Simulation summary

CsRbCa2As2 [P4mm] by PBEsol+D3(BJ) -> directionally averaged hole effective mass (harmonic mean) 0.733 m_e
LaH2Cl [R-3m] by rVV10 -> directionally averaged hole effective mass (harmonic mean) 0.556 m_e, Voigt–Reuss–Hill shear modulus 22.34 GPa, Hill-averaged Young's modulus 55.83 GPa, c11 113.9 GPa, c12 32.90 GPa